Calculated properties

Calculations on orthorhombic calcium magnesium fluoride Ca3MgF8 (Immm) with PET-MAD-S 1.6+D3(BJ) (machine-learned potential) yield a mixing energy relative to MgF2 and CaF2 in the P42/mnm structure of 25.69 meV per atom.
Calculations on tetragonal calcium magnesium fluoride CaMgF4 (I41md) with PBEsol+D3(BJ) yield a mixing energy relative to MgF2 and CaF2 in the P42/mnm structure of 31.00 meV per atom.